Computed values

MnAsTe2 (P-3m1, trigonal), 3 + 3 superlattice by GGA-PBEsol -> cell volume per atom 23.4 A^3/atom
Mo3V3Si2 (R32, rhombohedral), 1 + 1 superlattice by r2SCAN+SOC -> cell volume per atom 13.6 A^3/atom
Ga2In2AsPSb2 (P2, monoclinic), 1 + 1 superlattice by SevenNet-0 (machine-learned potential) -> cell volume per atom 28.9 A^3/atom
CuBa2As (Fm-3m, cubic) by GGA-PBEsol -> cell volume per atom 29.5 A^3/atom